Calculated properties

With r2SCAN+rVV10 with HSE06 band edges, we obtain for P-3m1 Er2O2Se(0001) on R-3m RbTbSe2(0001) (remark: 4f levels left out) a barrier height for holes going from Er2O2Se to RbTbSe2 of -2.56 eV and a barrier height for electrons going from RbTbSe2 to Er2O2Se of -2.12 eV. With r2SCAN+rVV10 with HSE06 band edges, we obtain for F-43m TiNiSn(110) on Imma Zn2SnO4(010) [spinel (110)] a barrier height for holes going from TiNiSn to Zn2SnO4 of 2.38 eV and a barrier height for electrons going from Zn2SnO4 to TiNiSn of 0.156 eV. Calculations on MgO(100) on top of Hf2N2S(0001) with r2SCAN+rVV10 with HSE06 band edges yield a barrier height for holes going from MgO to Hf2N2S of -2.19 eV and a barrier height for electrons going from Hf2N2S to MgO of 2.75 eV. With r2SCAN+rVV10 with HSE06 band edges, we obtain for Ba3P4(010) on top of Sr2NBr(0001), coincidence cell 2 a barrier height for holes going from Ba3P4 to Sr2NBr of 1.64 eV and a barrier height for electrons going from Sr2NBr to Ba3P4 of -0.169 eV. With r2SCAN+rVV10 with HSE06 band edges, we obtain for CoAl2O4(100) on top of SrBi2Ta2O9(100) a barrier height for holes going from CoAl2O4 to SrBi2Ta2O9 of 1.59 eV and a barrier height for electrons going from SrBi2Ta2O9 to CoAl2O4 of 2.94 eV. With r2SCAN+rVV10 with HSE06 band edges, we obtain for I222 Ag2BaSnSe4(100) on Pm-3m Rb3AuO(110) a barrier height for holes going from Ag2BaSnSe4 to Rb3AuO of 0.127 eV and a barrier height for electrons going from Rb3AuO to Ag2BaSnSe4 of 0.0269 eV. Calculations on hexagonal BN(0001) on top of RbHoO2(0001) with r2SCAN+rVV10 with HSE06 band edges (remark: 4f levels left out) yield a barrier height for holes going from BN to RbHoO2 of -4.64 eV and a barrier height for electrons going from RbHoO2 to BN of -4.18 eV. With r2SCAN+rVV10 with HSE06 band edges, we obtain for Au2O3(010) on top of OsP2(010), coincidence cell 2 a barrier height for holes going from Au2O3 to OsP2 of 0.309 eV and a barrier height for electrons going from OsP2 to Au2O3 of 1.43 eV. With r2SCAN+rVV10 with HSE06 band edges, we obtain for AlP(100) on top of Bi2O2Te(112), coincidence cell 3 a barrier height for holes going from AlP to Bi2O2Te of -0.689 eV and a barrier height for electrons going from Bi2O2Te to AlP of 1.38 eV. Calculations on TlAsS2(001) on top of MgO(100) with r2SCAN+rVV10 with HSE06 band edges yield a barrier height for holes going from TlAsS2 to MgO of 1.05 eV and a barrier height for electrons going from MgO to TlAsS2 of -3.49 eV. Calculations on AlP(110) on top of Lu2WO6(001) with r2SCAN+rVV10 with HSE06 band edges yield a barrier height for holes going from AlP to Lu2WO6 of 2.97 eV and a barrier height for electrons going from Lu2WO6 to AlP of 0.494 eV. With r2SCAN+rVV10 with HSE06 band edges, we obtain for CaNb2O6(100) on top of ZnAl2Se4(100) a barrier height for holes going from CaNb2O6 to ZnAl2Se4 of 2.20 eV and a barrier height for electrons going from ZnAl2Se4 to CaNb2O6 of 4.25 eV. Calculations on Fm-3m SrO(100) on R-3 CaSnF6(11-20) with r2SCAN+rVV10 with HSE06 band edges yield a barrier height for holes going from SrO to CaSnF6 of 6.38 eV and a barrier height for electrons going from CaSnF6 to SrO of 3.19 eV. With r2SCAN+rVV10 with HSE06 band edges, we obtain for TlAlF4(001) on top of TaON(100) a barrier height for holes going from TlAlF4 to TaON of 0.250 eV and a barrier height for electrons going from TaON to TlAlF4 of 2.44 eV. With r2SCAN+rVV10 with HSE06 band edges, we obtain for NiSi3P4(100) on top of CsAuCl3(001) a barrier height for holes going from NiSi3P4 to CsAuCl3 of 0.111 eV and a barrier height for electrons going from CsAuCl3 to NiSi3P4 of 0.184 eV. With r2SCAN+rVV10 with HSE06 band edges, we obtain for Pmc21 AlInN2(100) [wurtzite (11-20)] on Pm-3m SrTiO3(100) a barrier height for holes going from AlInN2 to SrTiO3 of 0.926 eV and a barrier height for electrons going from SrTiO3 to AlInN2 of 0.106 eV. With r2SCAN+rVV10 with HSE06 band edges, we obtain for BaMg2P2(0001) on top of BiGaO3(001) a barrier height for holes going from BaMg2P2 to BiGaO3 of 1.97 eV and a barrier height for electrons going from BiGaO3 to BaMg2P2 of 0.784 eV. Calculations on R-3m KErTe2(10-14) on Fd-3m Si(110) with r2SCAN+rVV10 with HSE06 band edges (remark: 4f levels left out) yield a barrier height for holes going from KErTe2 to Si of -0.657 eV and a barrier height for electrons going from Si to KErTe2 of -0.126 eV. Calculations on F-43m GaAs(110) on I4/mmm K2HgO2(001) with r2SCAN+rVV10 with HSE06 band edges yield a barrier height for holes going from GaAs to K2HgO2 of -0.459 eV and a barrier height for electrons going from K2HgO2 to GaAs of -2.44 eV. With r2SCAN+rVV10 with HSE06 band edges, we obtain for Bi2Se3O10(100) on top of CaGeN2(110) a barrier height for holes going from Bi2Se3O10 to CaGeN2 of -2.12 eV and a barrier height for electrons going from CaGeN2 to Bi2Se3O10 of -1.43 eV. Calculations on I4/mmm Ba4Sb2O(101) on I-42d CuGaS2(103) with r2SCAN+rVV10 with HSE06 band edges yield a barrier height for holes going from Ba4Sb2O to CuGaS2 of 0.907 eV and a barrier height for electrons going from CuGaS2 to Ba4Sb2O of -0.320 eV. Calculations on hexagonal CdSe(0001)A on top of KErTe2(0001) with r2SCAN+rVV10 with HSE06 band edges (remark: 4f levels left out) yield a barrier height for holes going from CdSe to KErTe2 of -0.863 eV and a barrier height for electrons going from KErTe2 to CdSe of -1.05 eV. Calculations on LaYO3(100) on top of InP(110) with r2SCAN+rVV10 with HSE06 band edges yield a barrier height for holes going from LaYO3 to InP of -1.83 eV and a barrier height for electrons going from InP to LaYO3 of 3.15 eV. With r2SCAN+rVV10 with HSE06 band edges, we obtain for CaMg2As2(0001) on top of Na3P(10-10), coincidence cell 2 a barrier height for holes going from CaMg2As2 to Na3P of 0.188 eV and a barrier height for electrons going from Na3P to CaMg2As2 of 0.872 eV. Calculations on C2/c ZrMo2O8(001) on I-42d CuInSe2(110) with r2SCAN+rVV10 with HSE06 band edges yield a barrier height for holes going from ZrMo2O8 to CuInSe2 of -3.50 eV and a barrier height for electrons going from CuInSe2 to ZrMo2O8 of 0.0858 eV. Calculations on Fm-3m Ba2MgWO6(100) on P4mm BaTiO3(100) with r2SCAN+rVV10 with HSE06 band edges yield a barrier height for holes going from Ba2MgWO6 to BaTiO3 of -0.451 eV and a barrier height for electrons going from BaTiO3 to Ba2MgWO6 of 0.554 eV. With r2SCAN+rVV10 with HSE06 band edges, we obtain for BaZnO2(0001) on top of B6As(01-12) a barrier height for holes going from BaZnO2 to B6As of -1.51 eV and a barrier height for electrons going from B6As to BaZnO2 of -0.920 eV. With r2SCAN+rVV10 with HSE06 band edges, we obtain for Ca5P3O12F(11-20) on top of SnO2(110) a barrier height for holes going from Ca5P3O12F to SnO2 of -0.360 eV and a barrier height for electrons going from SnO2 to Ca5P3O12F of 4.33 eV. With r2SCAN+rVV10 with HSE06 band edges, we obtain for Ca3SnO(110) on top of CuInSe2(110) a barrier height for holes going from Ca3SnO to CuInSe2 of 1.67 eV and a barrier height for electrons going from CuInSe2 to Ca3SnO of 1.17 eV. With r2SCAN+rVV10 with HSE06 band edges, we obtain for Pnma Sb2Se3(101) on R-3m RbLuSe2(10-11) a barrier height for holes going from Sb2Se3 to RbLuSe2 of -0.337 eV and a barrier height for electrons going from RbLuSe2 to Sb2Se3 of -1.65 eV. Calculations on Ca2Ta2O7(110) on top of Si(110) with r2SCAN+rVV10 with HSE06 band edges yield a barrier height for holes going from Ca2Ta2O7 to Si of -2.33 eV and a barrier height for electrons going from Si to Ca2Ta2O7 of 0.270 eV. With r2SCAN+rVV10 with HSE06 band edges, we obtain for F-43m BeTe(110) on P42/mnm GeO2(110) a barrier height for holes going from BeTe to GeO2 of 3.39 eV and a barrier height for electrons going from GeO2 to BeTe of 2.02 eV.